Simulation summary

| crystal | symmetry | system | experimental value | functional | remark | result |
|---|---|---|---|---|---|---|
| Tl2ReCl6 | Fm-3m | (111) surface, 16.9 Å film | - | DFT (PBEsol) | not the ground state | γ_surf 0.05 J/m^2 |
| Al6As5Sb | R3, no. 146 | neutral Al vacancy (V_Al) (site 4 of 4), 48 atoms per supercell, pure elements as reference | - | r²SCAN-L | - | ΔEf 4.29 eV |
| Rb8Pt2AsP3 | Cm, no. 8 | - | - | r2SCAN meta-GGA | - | mean shortest distance from As to any other atom 2.357 Å; mean shortest distance from P to any other atom 2.232 Å |
| Mg2La3Ag | P4/mmm, no. 123 | - | - | HSE06 hybrid DFT | - | electronic DOS in a window of about ±0.4 eV centered on the Fermi energy 0.828 states/eV per atom |
| VPt2SSe5 | Cm, no. 8 | freestanding sheet, 1 layer thick | - | rVV10 | doubtful | valence band maximum below the vacuum level 5.29 eV |
| TiNbAu | P4/nmm, no. 129 | neutral Au on the Nb site (Au_Nb), 24 atoms per supercell, pure elements as reference | - | HSE06 hybrid DFT | doubtful: it includes the strain energy of another functional's geometry | ΔEf -0.34 eV |
| Sc6PtTe2 | P31m | neutral Sc vacancy (12-fold site), 27-atom cell, from the pure elements | - | r2SCAN meta-GGA | - | ΔEf 1.62 eV |
| Pb4SSe3 (010) | C2/m, no. 12 | film 10.7 angstroms in thickness | - | HISS | - | calculated bandgap energy 0.88 eV |
| V5Sn (100) | Cmmm, no. 65 | film 6.5 angstroms in thickness | - | DFT (PBEsol) | - | γ_surf 2.39 J/m^2 |
| Cd3ZnSe4 | P-43m, no. 215 | neutral Zn on the Cd site (Zn_Cd), simulation box of 32 atoms | - | HSE06 hybrid DFT | - | calculated largest eigenvalue gap in the neighborhood of the Fermi level 1.659 eV; calculated gap between the highest occupied and lowest unoccupied levels 1.659 eV |
| AgCu2Al4 | I4mm | - | - | HSE06 hybrid DFT | - | electronic DOS in a window of about ±0.2 eV centered on the Fermi energy 0.298 states/eV per atom |
| Hf3Ti5C2N4 | P1, no. 1 | - | - | r2SCAN meta-GGA | doubtful | formation energy referenced to the P1 phases of Hf4CN2 and Ti4CN2 24.08 meV per atom |
| Y6In2C | Fm-3m, no. 225 | - | - | r²SCAN+D3(BJ)-ATM+SOC | doubtful: it includes the strain energy of another functional's geometry | formation energy from the elements -0.58 eV atom⁻¹ |
| CuGe2P3 (010) | Imm2, no. 44 | film 11.3 angstroms in thickness | - | DFT-LDA | - | electronic DOS in a window of about ±0.2 eV centered on the Fermi energy 0.160 states/eV per atom |
| Ba2ZnAl | R3m | - | - | BEEF-vdW | doubtful: it includes the strain energy of another functional's geometry | formation energy from the elements -0.17 eV atom⁻¹ |
| Zn5S2Te3 | I-4m2 | - | - | r2SCAN meta-GGA | - | calculated bandgap energy 1.66 eV |
| Ti2W | P21/m | (010) surface, 8.9 Å film | - | r²SCAN+SOC | - | electronic DOS in a window of about ±0.2 eV centered on the Fermi energy 1.178 states/eV per atom |
| Hf3ZrBi2As2 (11-20) | P3m1, no. 156 | film 9.8 angstroms in thickness | - | DFT (PBEsol) | - | electronic DOS in a window of about ±0.2 eV centered on the Fermi energy 0.528 states/eV per atom |
| BaRh4Sn6 (001) | I-42m, no. 121 | film 9.6 angstroms in thickness | - | r2SCAN meta-GGA | - | work function φ 4.32 eV |
| PtPd6Ag | P4/mmm, no. 123 | - | - | MACE-MPA-0 (machine-learned potential) | - | cell volume per atom 15.8 A^3/atom |
| Sc4Pd2Ag (0001) | R-3m, no. 166 | film 22.2 angstroms in thickness | - | MGGAC | - | electronic DOS in a window of about ±0.2 eV centered on the Fermi energy 0.841 states/eV per atom |
| BaLaPd2Sb2 (11-20) | P-3m1, no. 164 | film 4.6 angstroms in thickness | - | DFT (PBEsol) | - | electronic DOS in a window of about ±0.2 eV centered on the Fermi energy 1.171 states/eV per atom |
| Li2TeI6 | R-3 | sheet, 2 layers | - | HSE06+D3 | - | conduction band minimum below the vacuum level 4.06 eV |
| AuCu2Sn3 | P6_3/mmc, no. 194 | - | - | DFT (PBEsol) | - | a-axis length 4.187 Å; lattice constant c 15.52 Å |
| PtCu6 (10-11) | R-3m, no. 166 | film 3.5 angstroms in thickness | - | r²SCAN+D3(BJ) | - | calculated bandgap energy 0.00 eV |
| Ni2MnGa | I4/mmm, no. 139 | - | Ni2MnGa (tetragonal martensite): ordered moment 2.83 μB (for Mn, extrapolated to 0 K by fit, polarised neutron scattering) | WC | - | electronic DOS in a window of about ±0.2 eV centered on the Fermi energy 0.437 states/eV per atom; average Fermi velocity 4.631 10⁵ m/s; spin polarization around the Fermi energy 8.33 %; largest local spin magnetic moment μ_spin 3.319 μB |
| La4Ni3CO7 | Cmme | close pair | - | DFT (PBEsol) | - | electronic DOS in a window of about ±0.4 eV centered on the Fermi energy 0.439 states/eV per atom; spin polarization around the Fermi energy -10.49 %; net μ_spin per cell 4.653 μB; largest local spin magnetic moment μ_spin 0.493 μB |
| Ba3Ru2NiO9 | P-3m1, no. 164 | neutral Ni on the Ru site (Ni_Ru), simulation box of 30 atoms | - | r2SCAN meta-GGA | not the ground state | calculated gap between the highest occupied and lowest unoccupied levels 0.000 eV |
| Sn2Ge3Si7 | Pm, no. 6 | C-on-Ge substitution (C_Ge) (site 2 of 3), 1 in every 6 substituted | - | DD-RSH-CAM | - | calculated largest eigenvalue gap in the neighborhood of the Fermi level 0.440 eV; calculated gap between the highest occupied and lowest unoccupied levels 0.440 eV |
| FrNa2LiCu2P2 | C2/m | - | - | HSE06 hybrid DFT | - | formation energy from the elements -0.41 eV atom⁻¹ |
| Pd8GaGe2 (001) | Immm, no. 71 | film 17.4 angstroms in thickness | - | MS1 | doubtful: it includes the strain energy of another functional's geometry | γ_surf 1.46 J/m^2 |
| V3Co | Pm-3n, no. 223 | Ge-on-Co substitution (Ge_Co), 1 in every 8 substituted | - | HSE06 hybrid DFT | - | electronic DOS in a window of about ±0.4 eV centered on the Fermi energy 0.616 states/eV per atom |